* gas-phase oxygen transfer Ir(acac)(CO)2 + N2O → IrO(acac)(CO)2 + N2, acac: acetylacetonate: PW6B95-D3(BJ)//ωB97X-D3(BJ) (remark: the same calculation in ωB97M-V missed its lab check on transition metals' reaction enthalpies) reaction enthalpy ΔH<sub>r</sub> (298 K) 39.9 kJ/mol
* elementary step Ru(CH<sub>2</sub>CHCHCH<sub>2</sub>)(CO)<sub>3</sub>* + O* → Ru(CH<sub>2</sub>CHCHCH<sub>2</sub>)(CO)<sub>2</sub>* + CO<sub>2</sub>* on Ru(0001): harmonic transition-state theory on RPBE//rev-vdW-DF2 (remark: the saddle is only one stage's, and another may be higher; DFT didn't follow the whole path) 200 °C forward rate constant per site at unit coverages, log10(k/s⁻¹) -8.4, 300 °C forward rate constant per site at unit coverages, log10(k/s⁻¹) -4.5, 400 °C forward rate constant per site at unit coverages, log10(k/s⁻¹) -1.8, log10(k<sub>rev</sub>/s⁻¹) at 300 °C, per site at unit coverages 5.1
* 4-atom Sb cluster on a single sheet of h-BN, most stable cluster geometry obtained, surface reaction not included: r²SCAN+rVV10 (remark: this method missed its lab check) E<sub>b</sub> = [n E<sub>adatom</sub>/slab − E<sub>cluster</sub>/slab − (n − 1) E<sub>slab</sub>]/n 2.22 eV, ΔE for detaching one adatom to infinite separation on the surface 3.71 eV, mean adsorption energy per atom relative to free atoms (positive = exothermic) 2.39 eV, fragmentation energy, N → 2 + 2 atoms, both fragments adsorbed 3.25 eV
* the reaction MoO(OH)Br2* → MoOBr2* + OH* on Mo(321): r²SCAN+rVV10//rev-vdW-DF2 (remark: the same calculation in rev-vdW-DF2 missed its lab check; further bonds break past the saddle) transition-state energy relative to the adsorbed reactant 0.25 eV